DFT results

r2SCAN+rVV10 gives glassy TiO2-Ta2O5-ZrO2 (molar ratio 58.8:17.6:23.5) (remark: a learned potential made the glass; this method failed its lab check; its conductivities tend to be low) a Allen-Feldman thermal conductivity (100 K) of 0.412 W/(m K), a Allen-Feldman thermal conductivity (150 K) of 0.592 W/(m K), a Allen-Feldman thermal conductivity (200 K) of 0.727 W/(m K), a Allen-Feldman thermal conductivity (250 K) of 0.826 W/(m K), a Allen-Feldman thermal conductivity (400 K) of 0.993 W/(m K) and a Allen-Feldman thermal conductivity (500 K) of 1.05 W/(m K).
r2SCAN+rVV10 gives glassy Ta2O5-Ga2O3 (molar ratio 65:35) (remark: a learned potential made the glass; this method failed its lab check; its conductivities tend to be low) a Allen-Feldman thermal conductivity (100 K) of 0.349 W/(m K), a Allen-Feldman thermal conductivity (150 K) of 0.459 W/(m K), a Allen-Feldman thermal conductivity (200 K) of 0.536 W/(m K), a Allen-Feldman thermal conductivity (250 K) of 0.594 W/(m K), a Allen-Feldman thermal conductivity (400 K) of 0.695 W/(m K) and a Allen-Feldman thermal conductivity (500 K) of 0.730 W/(m K).
r2SCAN+rVV10 predicts that glassy SiO2-Al2O3-CaO-GeO2 (molar ratio 68.9:9.3:10.9:10.9) (remark: a learned potential made the glass; this method failed its lab check; its conductivities tend to be low) has a Allen-Feldman thermal conductivity (100 K) of 0.433 W/(m K), a Allen-Feldman thermal conductivity (150 K) of 0.589 W/(m K), a Allen-Feldman thermal conductivity (200 K) of 0.695 W/(m K), a Allen-Feldman thermal conductivity (250 K) of 0.771 W/(m K), a Allen-Feldman thermal conductivity (400 K) of 0.906 W/(m K) and a Allen-Feldman thermal conductivity (500 K) of 0.955 W/(m K).
r2SCAN+rVV10 gives amorphous Ta50Bi26Nb24 oxide (remark: a learned potential made the glass; this method failed its lab check; its conductivities tend to be low) a Allen-Feldman thermal conductivity (600 K) of 0.717 W/(m K).
r2SCAN+rVV10 gives glassy HfO2-Ta2O5 (molar ratio 93:7) (remark: a learned potential made the glass; this method failed its lab check; its conductivities tend to be low) a Allen-Feldman thermal conductivity (600 K) of 0.980 W/(m K).
r2SCAN+rVV10 predicts that glassy Si0.3B0.06C0.5H0.14 (ρ = 2.181 g/cm³) (remark: a learned potential made the glass; this method failed its lab check; its conductivities tend to be low) has a Allen-Feldman thermal conductivity (600 K) of 1.11 W/(m K).
r2SCAN+rVV10 gives amorphous Hf54Zr46 oxide (remark: a learned potential made the glass; this method failed its lab check; its conductivities tend to be low) a Allen-Feldman thermal conductivity (100 K) of 0.421 W/(m K), a Allen-Feldman thermal conductivity (150 K) of 0.594 W/(m K), a Allen-Feldman thermal conductivity (200 K) of 0.722 W/(m K), a Allen-Feldman thermal conductivity (250 K) of 0.814 W/(m K), a Allen-Feldman thermal conductivity (400 K) of 0.960 W/(m K) and a Allen-Feldman thermal conductivity (500 K) of 1.00 W/(m K).
r2SCAN+rVV10 predicts that glassy Si0.69Mg0.31O0.46N0.82 (remark: a learned potential made the glass; this method failed its lab check; its conductivities tend to be low) has a Allen-Feldman thermal conductivity (600 K) of 1.53 W/(m K).
r2SCAN+rVV10 predicts that glassy Al0.53Hf0.47O0.83N0.6 (remark: a learned potential made the glass; this method failed its lab check; its conductivities tend to be low) has a Allen-Feldman thermal conductivity (600 K) of 1.04 W/(m K).
r2SCAN+rVV10 predicts that amorphous Ga21Te79 (remark: a learned potential made the glass; this method failed its lab check; its conductivities tend to be low) has a Allen-Feldman thermal conductivity (600 K) of 0.125 W/(m K).
r2SCAN+rVV10 gives glassy Zr0.51Si0.49O1.15N0.57 (remark: a learned potential made the glass; this method failed its lab check; its conductivities tend to be low) a Allen-Feldman thermal conductivity (600 K) of 1.06 W/(m K).
r2SCAN+rVV10 gives amorphous Ta31Ti31Si17Te21 oxide (remark: a learned potential made the glass; this method failed its lab check; its conductivities tend to be low) a Allen-Feldman thermal conductivity (600 K) of 0.792 W/(m K).
r2SCAN+rVV10 gives glassy Se31Si30Ge20Te19 (remark: a learned potential made the glass; this method failed its lab check; its conductivities tend to be low) a Allen-Feldman thermal conductivity (600 K) of 0.162 W/(m K).
r2SCAN+rVV10 gives glassy TiO2-Ta2O5-HfO2-TeO2 (molar ratio 54.9:14.3:8:22.9) (remark: a learned potential made the glass; this method failed its lab check; its conductivities tend to be low) a Allen-Feldman thermal conductivity (600 K) of 0.864 W/(m K).
r2SCAN+rVV10 predicts that glassy Al2O3-SiO2-Y2O3 (molar ratio 32.1:50.7:17.2) (remark: a learned potential made the glass; this method failed its lab check; its conductivities tend to be low) has a Allen-Feldman thermal conductivity (600 K) of 1.12 W/(m K).
r2SCAN+rVV10 gives glassy Ta2O5-Nb2O5-La2O3 (molar ratio 50:35:15) (remark: a learned potential made the glass; this method failed its lab check; its conductivities tend to be low) a Allen-Feldman thermal conductivity (600 K) of 0.772 W/(m K).
r2SCAN+rVV10 gives glassy ZrO2-HfO2-BaO-Sc2O3 (molar ratio 57:21.8:17.6:3.6) (remark: a learned potential made the glass; this method failed its lab check; its conductivities tend to be low) a Allen-Feldman thermal conductivity (600 K) of 0.894 W/(m K).
r2SCAN+rVV10 gives glassy Ta2O5-ZrO2-La2O3 (molar ratio 31.9:51.9:16.3) (remark: a learned potential made the glass; this method failed its lab check; its conductivities tend to be low) a Allen-Feldman thermal conductivity (600 K) of 0.936 W/(m K).
r2SCAN+rVV10 predicts that amorphous Al44Y23Hf19Ti14 oxide (remark: a learned potential made the glass; this method failed its lab check; its conductivities tend to be low) has a Allen-Feldman thermal conductivity (600 K) of 1.16 W/(m K).
r2SCAN+rVV10 gives glassy SnO2-ZnO-GeO2 (molar ratio 52:28:20) (remark: a learned potential made the glass; this method failed its lab check; its conductivities tend to be low) a Allen-Feldman thermal conductivity (600 K) of 0.863 W/(m K).
r2SCAN+rVV10 gives glassy Si0.66La0.34O1.2N0.42 (remark: a learned potential made the glass; this method failed its lab check; its conductivities tend to be low) a Allen-Feldman thermal conductivity (100 K) of 0.344 W/(m K), a Allen-Feldman thermal conductivity (150 K) of 0.472 W/(m K), a Allen-Feldman thermal conductivity (200 K) of 0.565 W/(m K), a Allen-Feldman thermal conductivity (250 K) of 0.632 W/(m K), a Allen-Feldman thermal conductivity (400 K) of 0.752 W/(m K) and a Allen-Feldman thermal conductivity (500 K) of 0.794 W/(m K).
r2SCAN+rVV10 predicts that glassy Al2O3-Ta2O5-TiO2 (molar ratio 30:23.8:46.2) (remark: a learned potential made the glass; this method failed its lab check; its conductivities tend to be low) has a Allen-Feldman thermal conductivity (600 K) of 1.15 W/(m K).
r2SCAN+rVV10 gives glassy Al2O3-SiO2-TiO2-BaO (molar ratio 30.7:45.8:14.4:9.2) (remark: a learned potential made the glass; this method failed its lab check; its conductivities tend to be low) a Allen-Feldman thermal conductivity (600 K) of 1.14 W/(m K).
r2SCAN+rVV10 gives glassy Si0.64N0.09H0.27 (ρ = 2.388 g/cm³) (remark: a learned potential made the glass; this method failed its lab check; its conductivities tend to be low) a Allen-Feldman thermal conductivity (100 K) of 0.370 W/(m K), a Allen-Feldman thermal conductivity (150 K) of 0.486 W/(m K), a Allen-Feldman thermal conductivity (200 K) of 0.556 W/(m K), a Allen-Feldman thermal conductivity (250 K) of 0.601 W/(m K), a Allen-Feldman thermal conductivity (400 K) of 0.666 W/(m K) and a Allen-Feldman thermal conductivity (500 K) of 0.685 W/(m K).
r2SCAN+rVV10 predicts that glassy La2O3-Al2O3-GeO2 (molar ratio 32.8:31.1:36.1) (remark: a learned potential made the glass; this method failed its lab check; its conductivities tend to be low) has a Allen-Feldman thermal conductivity (600 K) of 0.806 W/(m K).
r2SCAN+rVV10 predicts that glassy Sb35Se30As20Sn15 (remark: a learned potential made the glass; this method failed its lab check; its conductivities tend to be low) has a Allen-Feldman thermal conductivity (600 K) of 0.177 W/(m K).
r2SCAN+rVV10 predicts that glassy Si0.51La0.3Zr0.19O1.02N0.55 (remark: a learned potential made the glass; this method failed its lab check; its conductivities tend to be low) has a Allen-Feldman thermal conductivity (600 K) of 0.860 W/(m K).
r2SCAN+rVV10 gives glassy In0.8W0.2O1.8 (remark: a learned potential made the glass; this method failed its lab check; its conductivities tend to be low) a Allen-Feldman thermal conductivity (600 K) of 0.737 W/(m K).
r2SCAN+rVV10 predicts that glassy Te35S33Ge32 (remark: a learned potential made the glass; this method failed its lab check; its conductivities tend to be low) has a Allen-Feldman thermal conductivity (600 K) of 0.144 W/(m K).
r2SCAN+rVV10 predicts that glassy B0.49C0.24N0.1H0.17 (ρ = 2.634 g/cm³) (remark: a learned potential made the glass; the glass is under strong stress; this method failed its lab check; its conductivities tend to be low) has a Allen-Feldman thermal conductivity (600 K) of 2.50 W/(m K).
r2SCAN+rVV10 gives glassy Si0.25C0.42N0.28H0.05 (ρ = 2.903 g/cm³) (remark: a learned potential made the glass; the alloy has partly unmixed; this method failed its lab check; its conductivities tend to be low) a Allen-Feldman thermal conductivity (600 K) of 1.87 W/(m K).
r2SCAN+rVV10 gives amorphous Ti88Y12 oxide (remark: a learned potential made the glass; this method failed its lab check; its conductivities tend to be low) a Allen-Feldman thermal conductivity (100 K) of 0.519 W/(m K), a Allen-Feldman thermal conductivity (150 K) of 0.770 W/(m K), a Allen-Feldman thermal conductivity (200 K) of 0.953 W/(m K), a Allen-Feldman thermal conductivity (250 K) of 1.08 W/(m K), a Allen-Feldman thermal conductivity (400 K) of 1.29 W/(m K) and a Allen-Feldman thermal conductivity (500 K) of 1.36 W/(m K).